| compound | system | method | remark | Ru 3d5/2 core-level binding energy (CLBE, Fermi-level reference, aligned to one measured peak) [eV] | Ru 3d5/2 chemical shift referenced to the substrate's own Ru 3d5/2 line [eV] | initial-state part of BE(Ru 3d5/2) − BE(substrate Ru 3d5/2) [eV] | relaxation contribution to the Ru 3d5/2 chemical shift with respect to the substrate peak [eV] |
|---|---|---|---|---|---|---|---|
| Ru(0001)-(2×2) with 0.25 ML of O in hcp sites | surface Ru atom (bonded to O and 9 Ru, and to 2 C and Cr of the adsorbate; 0.9 Å below the adsorbate-free surface's top heavy atom; one of 3 alike) beside intact adsorbed Cr(CO)6, surface coverage 0.99 nm⁻² | r2SCAN ΔSCF on r2SCAN+rVV10 geometries | its lab check passed, but had no case like this; at best metastable, as a reacted form is lower | 280.19 | 0.19 | 0.23 | -0.04 |